crystal, symmetry, case, functional, remark, result
rhombohedral SiGe, "R-3m, no. 166", "(11-20) facet, 3.9 Å film with H-terminated surfaces", PBE, -, valence band maximum below the vacuum level 4.98 eV
InTe, P63/mmc, "sheet, 1 layer", PBE+D3(BJ), doubtful, average electron effective mass 0.15 m_e
rhombohedral NaBiTi2O6, "R3, no. 146", "Na(Ti)^0 (6-fold site), supercell of 30 atoms", PBEsol, -, net magnetic moment of the simulation cell (spin only) 0.998 Bohr magnetons; maximum local spin moment 0.258 Bohr magnetons
IrV, -, "(110) film, about 8 Å thick, with Pt for the outermost Ir", LDA, doubtful, work function φ 5.09 eV
hexagonal TaNbCN, "P-6, no. 174", "P(C), doped with 16.7% phosphorus", r2SCAN, -, a 5.343 Å; lattice parameter c 5.933 Å; average nearest-neighbor distance at the 5-coordinate dopant site 2.374 Å; relative change in mean atomic volume 3.584 %
monoclinic CuTe2Cl, "P21/c, no. 14", "two-dimensional structure, number of layers: 1", PBE+D4, -, valence band maximum below the vacuum level 5.00 eV
cubic CaSO4, "F-43m, no. 216", "(110) facet, slab thickness = 12.0 Å", PBEsol, -, calculated E_gap 4.90 eV
TiMoCu2, Pmn21, "(100) surface, 8.8 Å film", PBEsol, -, density of states N(E) averaged over approximately E_F ± 0.2 eV 0.912 states/eV per atom